Computed values

Within DFT (PBEsol), the (110) surface plane of alpha-Ta (film thickness 7.0 Å) is found to have a density of states within about 0.2 eV of the Fermi energy of 1.292 states/eV per atom. A thin film exposing the (111) face of AuCu3 (with a thickness of about 11 Å) was studied in PW91, where its density of states within about 0.2 eV of the Fermi energy equals 0.365 states/eV per atom. A (11-20) film of WN (about 7 Å thick, with Mo for the outermost W) was studied in revPBE, where its density of states within about 0.2 eV of the Fermi energy equals 0.531 states/eV per atom. The (10-10) surface plane of Ta2NbC3 in No. 164 (film thickness 11.0 Å) was studied in optB88-vdW, where its density of states within about 0.2 eV of the Fermi energy equals 0.421 states/eV per atom. A (001) film of In (about 9 Å thick) was studied in DFT-LDA, where its density of states within about 0.2 eV of the Fermi energy equals 0.593 states/eV per atom. Within DFT (r2SCAN), the (0001) surface plane of Au2Ag in No. 164 (film thickness 14.1 Å) is found to have a density of states within about 0.2 eV of the Fermi energy of 0.260 states/eV per atom. Within DFT (r2SCAN), the (11-20) surface plane of TiNbAlC in No. 187 (film thickness 6.1 Å) is found to have a density of states within about 0.2 eV of the Fermi energy of 0.605 states/eV per atom. Within DFT (PBEsol), the (110) surface plane of face-centered cubic Ir (film thickness 12.2 Å) is found to have a density of states within about 0.2 eV of the Fermi energy of 1.254 states/eV per atom.